First-principles data

formula	symmetry	system	functional	ordering energy by a learned potential's cluster expansion [meV per atom]
ordered Zr0.25Ti0.75Ni3	No. 164	pair: Ti Zr	PET-OMATPES, in a cluster expansion on structures that the potential relaxed and DFT didn't	-2
cerium magnesium arsenide CeMg5As4	No. 164	pair: Ce Mg	PET-OMATPES, in a cluster expansion on structures that the potential relaxed and DFT didn't	127
Ba2 Fe1 O6 Sb1	No. 123	pair: Fe Sb	PET-OMATPES, in a cluster expansion on structures that the potential relaxed and DFT didn't	12